AgCu6 (I4/mmm) by HISS => density of states within about 0.4 eV of the Fermi energy 0.217 states/eV per atom
Nb2V2CN3 (P3m1, No. 156), (11-20)-oriented surface, 5.8 Å film by DFT (PBEsol) => work function Φ 3.94 eV
cubic BaSnO3 (Pm-3m), Li substituting for Sn, 1 in 8 by DD-r2SCANH => calculated largest eigenvalue gap in the neighborhood of the Fermi level 3.310 eV, calculated gap between the highest occupied and lowest unoccupied levels 0.580 eV, cell spin magnetic moment 3 μ_B, maximum local spin moment 0.359 μ_B [lab value: undoped BaSnO3 (perovskite, Pm-3m): band gap = 3.1 eV]
BaScB2O6 (R-3, No. 148), neutral Sc(Ba), 40-atom cell by DFT (r2SCAN) => mean radial shift ⟨Δr⟩ of the defect's first neighbours (negative if inward) -0.109 angstrom, maximum atomic displacement in the host lattice 0.622 angstrom
PdAuSn4 (P4/mmm, No. 123), In(Sn), 1 in 16 by DFT (r2SCAN) => substitutional energy -0.42 eV
VPO4F (P-1, No. 2), neutral Vac(P), 28-atom cell by PBE0-1/3 => calculated gap between the highest occupied and lowest unoccupied levels 3.116 eV, cell spin magnetic moment 1 μ_B, maximum local spin moment 0.496 μ_B
In5GaP4As2 (Cm, No. 8) by DFT (r2SCAN) => ΔHf -0.38 eV per atom
Sc3Ru2NiSn3 (P-62m), (10-10) surface, 19.2 Å film by PET-OMat-S (machine-learned potential) => γ_surf 1.39 J m⁻²
UPt2Si2 (Fmmm, No. 69), Lu(U), 1 in 6 by BEEF-vdW (remark: doubtful: it includes the strain energy of another functional's geometry) => substitutional energy -0.65 eV
C40 NbSi2 (P6422), Cr substituting for Nb, 16.7% Cr by DFT-LDA => density of states within about 0.4 eV of the Fermi energy 0.365 states/eV per atom
La2Ag3CuAl4 (P-4m2, No. 115), neutral La(Al) (site 1 of 3), 40-atom cell by DFT (r2SCAN) => mean radial shift ⟨Δr⟩ of the defect's first neighbours (negative if inward) 0.288 angstrom, maximum atomic displacement in the host lattice 0.300 angstrom
Bi2S3O12 (C2/c, No. 15), Sb(Bi), 1 in 4 by DFT (PBEsol) (remark: doubtful: the cell isn't fully relaxed) => substitutional energy 0.72 eV